DFT results

With DFT (PBEsol), we obtain for the band of the O-H stretch of OH bonded to Si (the higher in wavenumber of 2 such; one mode per cell) at the reacting site before the step La-O-H* + HfCl4 → La-O-HfCl3* + HCl (earlier: LaCp3 binds at O-H and loses Cp as CpH, then H2O replaces the grafted group's Cp with OH, releasing CpH (twice)) on alpha-cristobalite SiO2 (101) surface carrying 4.9 × 10¹⁴ single silanols/cm² (computational cell 1.6 nm² in area) (remark: other bonds also changed, which the equation doesn't show) a mean length of the stretching bonds of 0.971 Å.